Calculated properties

compound & symmetry & case & functional & remark & atomic spin population (Voronoi partitioning) [electrons] \\
\hline
4H-silicon carbide & - & O$_{\mathrm{i}}$–Ti$_{\mathrm{Si}}$ center, 4H polytype, charge -1, spin 1/2, on the quasi-cubic site of Si, about Cs symmetry, nucleus: Si with 4 C at 1.84 to 1.92 Å, 2.96 Å from the atom with the most spin & DD-PBE0 on HSE06 geometries & this charge is never the stable one; sensitive to the k-mesh & 0.062 \\
HfO2 & Pca21 & C on O's site next to F on O's site, charge +2, spin 1/2, on the O site with 3 Hf at a mean 2.10 Å and the O site with 3 Hf at a mean 2.10 Å, about C1 symmetry, nucleus: C with 1 O at 1.43 Å and 4 Hf at 2.17 to 2.85 Å, part of the defect and with the most spin & r2SCAN on HSE06 geometries & the electron may be partly the host's own & 0.624 \\